Simulation summary

ZrZnCu2Se4 [I-42m] by hybrid DFT (HSE06) → computed VBM–CBM gap 1.82 eV
Co3CrMg2S8 [R-3m] by r2SCAN+rVV10 (remark: not the ground state) → maximum spin magnetic moment on a single atom 2.802 μ_B
(001)-oriented Bi2In8Au surface [C2/m], 14.5-Å-thick slab by DFT (r2SCAN) (remark: doubtful) → electronic density of states near the Fermi level (within about 0.2 eV) 0.327 states/eV per atom
ZrTe [P-6m2], In substituting for Zr, 1 in 18 by OFR2 (remark: doubtful: it includes the strain energy of another functional's geometry) → substitutional energy 2.88 eV